Calculated properties

HSE06 on r2SCAN geometries run on amorphous InGaZnO4 (cooled at 270 K/ps), O atom (neighbours Ga at 1.88 Å (which has 4 O), In at 2.18 Å (6 O), In at 2.26 Å (5 O), In at 2.29 Å (5 O); 2.72 Å from the defect) at an O vacancy (charge 0; the missing O was bonded to 2 In and 2 Zn; nearest metals Zn at 1.5 Å, Zn at 1.9 Å, In at 1.9 Å, In at 2.4 Å and Ga at 3.5 Å) (remark: such values missed their lab check; a learned potential made the glass) finished: ¹⁷O quadrupole coupling C_Q (eQV_zz/h) = 3.02 MHz, asymmetry ηQ of the quadrupole coupling tensor = 0.52